First-principles data

[r2SCAN] solute H atom at the [001] symmetric tilt CSL boundary Σ17(410) in fcc Cu, lowest-energy site, one solute atom per 0.79 nm²: solute-to-nearest-Cu distance for the H solute = 1.77 Å, q_Bader of the H solute = -0.29 e, Voronoi volume V_V of solute H = 7.2 Å3
[r2SCAN] H at the Cu(111)/B1-TaN(111) CSL interface (Ta termination), minimum-energy site, areal solute density 1/0.72 nm⁻², commensurate 13:9 surface cells, θ = 13.9°, ε(TaN) = -2.3%, -2.3% (remark: an idealized interface, with no sites tried inside the TaN; the partner has distorted): solute-to-nearest-Cu distance for the H solute = 1.84 Å, solute-to-nearest-Ta distance for the H solute = 1.96 Å, solute-to-nearest-N distance for the H solute = 2.53 Å, q_Bader of the H solute = -0.59 e, Voronoi volume V_V of solute H = 9.1 Å3